Compound, Case, Method, Remark, Result
interstitial H in amorphous In-Si-O with an In/Si atomic ratio of 5/1, 155-atom model no. 6, r2SCAN + transition-state theory, a learned potential made the glass; not checked against measurements, H/D isotope effect on diffusivity (DH/DD) at 100 °C 3.0; H/D isotope effect on diffusivity (DH/DD) at 200 °C 2.4; H/D isotope effect on diffusivity (DH/DD) at 300 °C 2.0; H/D isotope effect on diffusivity (DH/DD) at 400 °C 1.8
H interstitial in 1:1:1 (In:Ga:Mg) amorphous In-Ga-Mg oxide, 154-atom model no. 1, r2SCAN + transition-state theory, a learned potential made the glass; not checked against measurements, H/D isotope effect on diffusivity (DH/DD) at 100 °C 2.0; H/D isotope effect on diffusivity (DH/DD) at 200 °C 1.7; H/D isotope effect on diffusivity (DH/DD) at 300 °C 1.5; H/D isotope effect on diffusivity (DH/DD) at 400 °C 1.4
interstitial H in amorphous In-Ga-Zn oxide (In:Ga:Zn = 4:1:1), 174-atom sample no. 4, r2SCAN + transition-state theory, a learned potential made the glass; not checked against measurements, H/D isotope effect on diffusivity (DH/DD) at 100 °C 1.4; H/D isotope effect on diffusivity (DH/DD) at 200 °C 1.4